Simulation summary

rev-vdW-DF2 predicts that the reaction Al(CH3CH(CH2)CH3)(Me-amd)* → Al(CH3CH(CH2)CH3)* + Me-amd* on Al-terminated θ-CuAl2(001) (Me-amd: N,N'-dimethylacetamidinate) (remark: the saddle has no imaginary mode on a rigid slab; DFT didn't follow the whole path) has a d(Al–N) at the transition state for the bond being cleaved of 3.49 angstrom and a ZPE correction to Ea,fwd of -0.04 eV.
rev-vdW-DF2 predicts that N(CH3)2 ligand loss, Al(N(CH3)2)Cl2* → AlCl2* + N(CH3)2*, on the Al/Ni-terminated (110) face of NiAl has a d(Al–N) at the transition state for the bond being cleaved of 3.26 angstrom, a transition-state imaginary-mode wavenumber with immobile slab atoms, sign dropped of 64 cm^-1, a q_Bader(ads) at the TS of -0.37 e and a ZPE correction to Ea,fwd of -0.06 eV.